* ThNiIn in P-62m: PBEsol + spin-orbit coupling plasma energy ħω_p along a 2.3 eV, ωp (E ∥ c) 3.4 eV
* C15 HfMo2: r²SCAN ħω_p 5.1 eV, RMS Fermi speed 0.62 ×10⁶ m/s, sum of the spin-up and spin-down DOS at the Fermi energy 0.47 per eV per atom, electron-phonon coupling strength 0.28, transport EPC parameter 0.28, phonon energy ħω where cumulative λtr(ω) reaches λtr/2 22 meV
* Y2RhSi3 in P63/mmc: r²SCAN ħω_p 2.9 eV, RMS Fermi speed 0.48 ×10⁶ m/s, logarithmic average phonon frequency ω_log 21 meV, λ-weighted rms phonon frequency √⟨ω²⟩ 26 meV, λ⟨ω²⟩ 180 meV², phonon energy ħω where cumulative λ(ω) reaches λ/2 20 meV
* B20 PdGa: r²SCAN ħω_p 4.7 eV, RMS Fermi speed 0.70 ×10⁶ m/s, logarithmic average phonon frequency ω_log 14 meV, λ-weighted rms phonon frequency √⟨ω²⟩ 16 meV, λ⟨ω²⟩ 73 meV², phonon energy ħω where cumulative λ(ω) reaches λ/2 14 meV
* Ti5CN4 in R-3m: r²SCAN plasma energy ħω_p along a 6.7 eV, ωp (E ∥ c) 6.1 eV
* ScZrBi in P4/nmm: r²SCAN ħω_p 3.3 eV, RMS Fermi speed 0.34 ×10⁶ m/s, sum of the spin-up and spin-down DOS at the Fermi energy 0.86 per eV per atom, electron-phonon coupling strength 0.46, transport EPC parameter 0.48, phonon energy ħω where cumulative λtr(ω) reaches λtr/2 18 meV
* CaAu in Cmcm: r²SCAN plasma energy ħω_p along a 4.1 eV, b-axis plasma energy 4.4 eV, ωp (E ∥ c) 6.0 eV
* ErNi4B in P6/mmm: r²SCAN ħω_p 3.7 eV, RMS Fermi speed 0.42 ×10⁶ m/s, logarithmic average phonon frequency ω_log 18 meV, λ-weighted rms phonon frequency √⟨ω²⟩ 26 meV, λ⟨ω²⟩ 160 meV², phonon energy ħω where cumulative λ(ω) reaches λ/2 17 meV
* GaTi4N3 in P63/mmc: r²SCAN ħω_p 1.7 eV, RMS Fermi speed 0.29 ×10⁶ m/s, logarithmic average phonon frequency ω_log 34 meV, λ-weighted rms phonon frequency √⟨ω²⟩ 42 meV, λ⟨ω²⟩ 230 meV², phonon energy ħω where cumulative λ(ω) reaches λ/2 32 meV
* LaPt2B in P6222: r²SCAN plasma energy ħω_p along a 2.5 eV, ωp (E ∥ c) 3.2 eV
* NaZr2AsTe2 in R-3m: PBEsol + spin-orbit coupling ħω_p 2.8 eV, RMS Fermi speed 0.48 ×10⁶ m/s, sum of the spin-up and spin-down DOS at the Fermi energy 0.33 per eV per atom, electron-phonon coupling strength 0.45, transport EPC parameter 0.61, phonon energy ħω where cumulative λtr(ω) reaches λtr/2 10 meV
* Ba4PdZn3 in Pmm2: r²SCAN plasma energy ħω_p along a 3.0 eV, b-axis plasma energy 3.0 eV, ωp (E ∥ c) 1.4 eV
* Mg2PtSi in P63/mmc: r²SCAN plasma energy ħω_p along a 5.4 eV, ωp (E ∥ c) 2.4 eV
* NdPt in Cmcm: r²SCAN ħω_p 5.3 eV, RMS Fermi speed 0.64 ×10⁶ m/s, logarithmic average phonon frequency ω_log 9.2 meV, λ-weighted rms phonon frequency √⟨ω²⟩ 11 meV, λ⟨ω²⟩ 40 meV², phonon energy ħω where cumulative λ(ω) reaches λ/2 9.8 meV
* C36 NbZn2 in P63/mmc: r²SCAN ħω_p 2.5 eV, RMS Fermi speed 0.36 ×10⁶ m/s, logarithmic average phonon frequency ω_log 20 meV, λ-weighted rms phonon frequency √⟨ω²⟩ 21 meV, λ⟨ω²⟩ 89 meV², phonon energy ħω where cumulative λ(ω) reaches λ/2 21 meV
* NiCuAuZn in Pmmm: PBEsol + spin-orbit coupling plasma energy ħω_p along a 5.7 eV, b-axis plasma energy 5.3 eV, ωp (E ∥ c) 3.8 eV
* Nb2W3Mo2 in R-3m: PBEsol + spin-orbit coupling ħω_p 6.6 eV, RMS Fermi speed 0.77 ×10⁶ m/s, sum of the spin-up and spin-down DOS at the Fermi energy 0.45 per eV per atom, electron-phonon coupling strength 0.23, transport EPC parameter 0.22, phonon energy ħω where cumulative λtr(ω) reaches λtr/2 23 meV
* WSi in P4/nmm: PBEsol + spin-orbit coupling ħω_p 3.1 eV, RMS Fermi speed 0.54 ×10⁶ m/s, logarithmic average phonon frequency ω_log 22 meV, λ-weighted rms phonon frequency √⟨ω²⟩ 27 meV, λ⟨ω²⟩ 110 meV², phonon energy ħω where cumulative λ(ω) reaches λ/2 20 meV
* dihafnium sulfide in P63/mmc: PBEsol + spin-orbit coupling ħω_p 3.1 eV, RMS Fermi speed 0.38 ×10⁶ m/s, logarithmic average phonon frequency ω_log 15 meV, λ-weighted rms phonon frequency √⟨ω²⟩ 20 meV, λ⟨ω²⟩ 130 meV², phonon energy ħω where cumulative λ(ω) reaches λ/2 14 meV
* ErNiP in P63/mmc: r²SCAN ħω_p 3.7 eV, RMS Fermi speed 0.44 ×10⁶ m/s, sum of the spin-up and spin-down DOS at the Fermi energy 0.44 per eV per atom, electron-phonon coupling strength 0.33, transport EPC parameter 0.35, phonon energy ħω where cumulative λtr(ω) reaches λtr/2 18 meV
* BaCu in P63/mmc: r²SCAN ħω_p 2.7 eV, RMS Fermi speed 0.48 ×10⁶ m/s, logarithmic average phonon frequency ω_log 8.5 meV, λ-weighted rms phonon frequency √⟨ω²⟩ 10 meV, λ⟨ω²⟩ 20 meV², phonon energy ħω where cumulative λ(ω) reaches λ/2 8.3 meV
* CaGaN in P4/nmm: r²SCAN ħω_p 4.2 eV, RMS Fermi speed 0.88 ×10⁶ m/s, logarithmic average phonon frequency ω_log 16 meV, λ-weighted rms phonon frequency √⟨ω²⟩ 27 meV, λ⟨ω²⟩ 210 meV², phonon energy ħω where cumulative λ(ω) reaches λ/2 13 meV
* iridium in P63/mmc: r²SCAN ħω_p 8.9 eV, RMS Fermi speed 0.67 ×10⁶ m/s, logarithmic average phonon frequency ω_log 17 meV, λ-weighted rms phonon frequency √⟨ω²⟩ 18 meV, λ⟨ω²⟩ 160 meV², phonon energy ħω where cumulative λ(ω) reaches λ/2 17 meV
* Ti3TaC4 in Pm-3m: PBEsol + spin-orbit coupling ħω_p 5.0 eV, RMS Fermi speed 0.64 ×10⁶ m/s, sum of the spin-up and spin-down DOS at the Fermi energy 0.24 per eV per atom, electron-phonon coupling strength 0.37, transport EPC parameter 0.43, phonon energy ħω where cumulative λtr(ω) reaches λtr/2 42 meV